Compound & System & Method & Remark & Result \\
\hline
wurtzite GaN with Sr on 8.33% of the cation sites and Sn on 8.33% of the cation sites & stress-free, one quasi-random Ga40Sr4Sn4N48 cell, single domain & DFT (r2SCAN) & not checked against measurements & piezoelectric stress constant e33 0.72 C/m2; piezoelectric stress constant e31 -0.38 C/m2; piezoelectric stress constant e15 -0.33 C/m2; piezoelectric stress constant e31,f of a clamped thin film -0.61 C/m2 \\
polar orthorhombic (Pca21) Hf0.25Zr0.75O2 with La on 6.25% of the cation sites and compensating vacancies on 1.56% of the O sites & stress-free, one Zr23Hf7La2O63 SQS, monodomain, 1 = long axis, 3 = polarization direction with fluorite as the nonpolar reference & DFT-LDA & not checked against measurements & piezoelectric stress constant e33 -1.76 C/m2; piezoelectric stress constant e31 -1.17 C/m2; piezoelectric stress constant e32 -1.68 C/m2; piezoelectric stress constant e15 -0.19 C/m2; piezoelectric stress constant e24 0.69 C/m2 \\
wurtzite Zn0.67Mg0.33O with Sc on 8.33% of the cation sites and compensating vacancies on 4.17% of the cation sites & stress-free, one quasi-random Zn26Mg16Sc4O48 cell, single domain & hybrid DFT (HSE06) & not checked against measurements; functionals disagree widely & piezoelectric stress constant e33 1.92 C/m2 \\
Sr-doped wurtzite Zn0.67Mg0.33O with Sr on 16.7% of cation sites & cell and ions relaxed to zero stress, one Zn24Mg16Sr8O48 SQS cell, single ferroelectric domain & DFT-LDA & not checked against measurements & piezoelectric stress constant e33 1.48 C/m2; piezoelectric stress constant e31 -0.61 C/m2; piezoelectric stress constant e15 -0.55 C/m2; piezoelectric stress constant e31,f of a clamped thin film -1.48 C/m2 \\